r2SCAN+rVV10 gives a neutral Ge vacancy in Ti3Pt3GeSi2 [Imm2] (36-atom cell, from the pure elements) a ΔEf of 4.31 eV.

r2SCAN+SOC predicts that the point defect Al_Ge (site 1 of 2) in Ba₄Ge₂O [P2₁/m, no. 11] (site fraction 1/8) (remark: doubtful: it includes the strain energy of another functional's geometry) has an energy of substitution of 1.21 eV.

rev-vdW-DF2 predicts that 1T-niobium disulfide has an average DOS within approximately ±0.4 eV of the Fermi level of 0.533 states/eV per atom.

rVV10 predicts that La4Zn3Ga [R-3m] has a computed electronic band gap of 0.00 eV.

WC predicts that the (0001) facet of Sr₇Ba₂ [P3̄m1, no. 164] (thickness t = 12.3 Å) has a computed electronic band gap of 0.00 eV.

AM05 gives the point defect Ta_Ru in Ru₂B₃ [P6₃/mmc, no. 194] (site fraction 1/16) an average DOS within approximately ±0.4 eV of the Fermi level of 0.242 states/eV per atom.

r2SCAN+rVV10 gives Y2AuCuSi2 [P-6m2] an average DOS within approximately ±0.4 eV of the Fermi level of 0.420 states/eV per atom.

DFT-PBEsol gives the (001) facet of MoV₁₀ [C2/m, no. 12] (thickness t = 16.8 Å) a surface energy γ of 3.16 J/m^2.

vdW-DF3-opt1 gives the point defect Te_As in Zn₂Si₂P₃As [C2, no. 5] (site fraction 1/4) a computed widest band gap in the vicinity of the Fermi level of 0.902 eV and a computed energy gap between occupied and unoccupied states of 0.000 eV.

optB88-vdW gives a neutral Sn-on-Ge antisite in Ru2GeSn [P4/mmm] (32-atom cell, from the pure elements) (remark: doubtful: it includes the strain energy of another functional's geometry) a ΔEf of 1.24 eV.

r2SCAN+SOC predicts that the (110) facet of ZnAg₅Mg₄ [P4/mmm, no. 123] (thickness t = 6.9 Å) (remark: doubtful: it includes the strain energy of another functional's geometry) has a surface energy γ of 0.92 J/m^2.

DFT-PBEsol gives the point defect Co_Mn⁰ in InCo₄Mn [F4̄3m, no. 216] (supercell size: 24 atoms) an average DOS within approximately ±0.4 eV of the Fermi level of 1.229 states/eV per atom, a spin polarization near EF of -53.82 %, a M_tot per cell of 34.24 μ_B and a maximum atom-resolved spin moment of 3.343 μ_B.